Computed values

Q: What does r2SCAN+U give for NdFeO₃ [Pnma, orthorhombic]?
A: The 1D u_rms(Nd) at 298 K is 0.069 Å, the 1D u_rms(Fe) at 298 K is 0.062 Å and the 1D u_rms(O) at 298 K is 0.077 Å.

Q: What does r2SCAN meta-GGA give for Ca₂MgBiN [P4/mmm, tetragonal]?
A: The 1D u_rms(Ca) at 298 K is 0.089 Å, the 1D u_rms(Mg) at 298 K is 0.117 Å, the 1D u_rms(Bi) at 298 K is 0.090 Å and the 1D u_rms(N) at 298 K is 0.081 Å.

Q: What does r2SCAN meta-GGA give for Ba6Mg11F34 [P-1]?
A: The 1D u_rms(Ba) at 298 K is 0.094 Å, the 1D u_rms(Mg) at 298 K is 0.082 Å and the 1D u_rms(F) at 298 K is 0.108 Å.

Q: What does r2SCAN meta-GGA give for Sr3Cu2Zn2As4 [P-3m1]?
A: The 1D u_rms(Sr) at 298 K is 0.091 Å, the 1D u_rms(Cu) at 298 K is 0.096 Å, the 1D u_rms(Zn) at 298 K is 0.105 Å and the 1D u_rms(As) at 298 K is 0.087 Å.

Task: estimate the r2SCAN meta-GGA result for CuCrZrS₄ [Cm, monoclinic].
Answer: 1D u_rms(Cu) at 298 K 0.124 Å, 1D u_rms(Cr) at 298 K 0.082 Å, 1D u_rms(Zr) at 298 K 0.098 Å and 1D u_rms(S) at 298 K 0.088 Å

Q: What does r2SCAN meta-GGA give for orthorhombic CrB?
A: The 1D u_rms(Cr) at 298 K is 0.048 Å and the 1D u_rms(B) at 298 K is 0.059 Å.

Task: estimate the r2SCAN meta-GGA result for double perovskite Ba₂CaTeO₆.
Answer: 1D u_rms(Ba) at 298 K 0.084 Å, 1D u_rms(Ca) at 298 K 0.066 Å, 1D u_rms(Te) at 298 K 0.053 Å and 1D u_rms(O) at 298 K 0.106 Å

Task: estimate the r2SCAN meta-GGA result for Cu2MnIn [Fm-3m].
Answer: 1D u_rms(Cu) at 298 K 0.121 Å, 1D u_rms(Mn) at 298 K 0.094 Å and 1D u_rms(In) at 298 K 0.103 Å

Task: estimate the r2SCAN+U result for Ca₂MnO₃ [Immm, orthorhombic].
Answer: 1D u_rms(Ca) at 298 K 0.070 Å, 1D u_rms(Mn) at 298 K 0.089 Å and 1D u_rms(O) at 298 K 0.083 Å

Task: estimate the r2SCAN+rVV10 result for ordered Mg₀.₅Zn₀.₅Se [P3m1, trigonal].
Answer: 1D u_rms(Mg) at 298 K 0.122 Å, 1D u_rms(Zn) at 298 K 0.120 Å and 1D u_rms(Se) at 298 K 0.108 Å

Q: What does r2SCAN+rVV10 give for K₄CdCl₆ [R3̄c, rhombohedral]?
A: The 1D u_rms(K) at 298 K is 0.159 Å, the 1D u_rms(Cd) at 298 K is 0.122 Å and the 1D u_rms(Cl) at 298 K is 0.146 Å.

Q: What does r2SCAN meta-GGA give for InS [Pnnm, orthorhombic]?
A: The 1D u_rms(In) at 298 K is 0.117 Å and the 1D u_rms(S) at 298 K is 0.112 Å.

Task: estimate the r2SCAN+U result for V₂OF₄ [C2/c, monoclinic].
Answer: 1D u_rms(V) at 298 K 0.073 Å, 1D u_rms(O) at 298 K 0.091 Å and 1D u_rms(F) at 298 K 0.098 Å

Task: estimate the r2SCAN+U result for Ca₂MoF₈ [C2/m, monoclinic].
Answer: 1D u_rms(Ca) at 298 K 0.097 Å, 1D u_rms(Mo) at 298 K 0.084 Å and 1D u_rms(F) at 298 K 0.116 Å

Q: What does r2SCAN+rVV10 give for Ba₃Te₂S [P3̄m1, trigonal]?
A: The 1D u_rms(Ba) at 298 K is 0.107 Å, the 1D u_rms(Te) at 298 K is 0.108 Å and the 1D u_rms(S) at 298 K is 0.112 Å.

Task: estimate the r2SCAN meta-GGA result for NZP-type CsHf₂(PO₄)₃.
Answer: 1D u_rms(Cs) at 298 K 0.140 Å, 1D u_rms(Hf) at 298 K 0.062 Å, 1D u_rms(P) at 298 K 0.067 Å and 1D u_rms(O) at 298 K 0.102 Å

Task: estimate the r2SCAN+rVV10 result for AlSiAsS [P3m1, trigonal].
Answer: 1D u_rms(Al) at 298 K 0.105 Å, 1D u_rms(Si) at 298 K 0.102 Å, 1D u_rms(As) at 298 K 0.103 Å and 1D u_rms(S) at 298 K 0.105 Å

Task: estimate the r2SCAN meta-GGA result for LiTaO₂ [P6₃/mmc, hexagonal].
Answer: 1D u_rms(Li) at 298 K 0.112 Å, 1D u_rms(Ta) at 298 K 0.043 Å and 1D u_rms(O) at 298 K 0.062 Å

Q: What does r2SCAN meta-GGA give for CuScOS [R3̄m, rhombohedral]?
A: The 1D u_rms(Cu) at 298 K is 0.113 Å, the 1D u_rms(Sc) at 298 K is 0.072 Å, the 1D u_rms(O) at 298 K is 0.076 Å and the 1D u_rms(S) at 298 K is 0.081 Å.

Task: estimate the r2SCAN meta-GGA result for SrCuP [P6₃/mmc, hexagonal].
Answer: 1D u_rms(Sr) at 298 K 0.086 Å, 1D u_rms(Cu) at 298 K 0.090 Å and 1D u_rms(P) at 298 K 0.082 Å

Q: What does r2SCAN+U give for ZnNiSnO₄ [Imma, orthorhombic]?
A: The 1D u_rms(Zn) at 298 K is 0.074 Å, the 1D u_rms(Ni) at 298 K is 0.066 Å, the 1D u_rms(Sn) at 298 K is 0.059 Å and the 1D u_rms(O) at 298 K is 0.071 Å.

Task: estimate the r2SCAN meta-GGA result for Al2O3 [C2/m].
Answer: 1D u_rms(Al) at 298 K 0.069 Å and 1D u_rms(O) at 298 K 0.077 Å

Q: What does r2SCAN+U give for Ag₃CrF₆ [R3̄c, rhombohedral]?
A: The 1D u_rms(Ag) at 298 K is 0.179 Å, the 1D u_rms(Cr) at 298 K is 0.146 Å and the 1D u_rms(F) at 298 K is 0.195 Å.

Task: estimate the r2SCAN+rVV10 result for β-KBiS₂.
Answer: 1D u_rms(K) at 298 K 0.127 Å, 1D u_rms(Bi) at 298 K 0.110 Å and 1D u_rms(S) at 298 K 0.107 Å